Calculated properties

We ran PBEsol on HSE06 geometries on Rh substituting for Si in beta-N4Si3 (charge -1, spin 1, about C1 symmetry, nucleus: N with 2 Si at 1.67 to 1.68 Å and 1 Rh at 1.91 Å, 1.91 Å from the atom with the most spin) and found that its isotropic part of the nitrogen-14 hyperfine tensor is 6.07 MHz, its ¹⁴N anisotropic hyperfine constant b (A∥ = a + 2b) is -2.58 MHz, its ¹⁴N quadrupole coupling constant e²qQ/h is -1.47 MHz and its local spin population from Voronoi analysis is 0.211 electrons.